Calculated properties

Ge9Sn in Cm, Ga dopant on a Ge site (site 5 of 9), on 1 of 27 sublattice sites / DFT (PBE) (remark: doubtful) / density of states N(E) averaged over approximately E_F ± 0.4 eV 0.116 states/eV per atom
CTaW in P3m1 / DFT (PBE) / density of states N(E) averaged over approximately E_F ± 0.4 eV 0.350 states/eV per atom
TaNb2N3 in Cm, C substituting for N (next to 3 Nb and 3 Ta), 1 in 18 / vdW-DF-C09 (remark: doubtful) / density of states N(E) averaged over approximately E_F ± 0.4 eV 0.174 states/eV per atom
Si4TaW in Cmmm / DFT (r2SCAN) / density of states N(E) averaged over approximately E_F ± 0.4 eV 0.239 states/eV per atom
hcp Li in P63/mmc / BLYP / density of states N(E) averaged over approximately E_F ± 0.4 eV 0.466 states/eV per atom
Si3Sn in R-3m, neutral Sn interstitial, supercell size: 32 atoms / DFT (r2SCAN) / density of states N(E) averaged over approximately E_F ± 0.4 eV 0.132 states/eV per atom
Au in Fm-3m / PBE+D3(BJ) (remark: doubtful) / density of states N(E) averaged over approximately E_F ± 0.4 eV 0.259 states/eV per atom
IrPtO4 in P-421m / DFT (PBE) / density of states N(E) averaged over approximately E_F ± 0.4 eV 0.546 states/eV per atom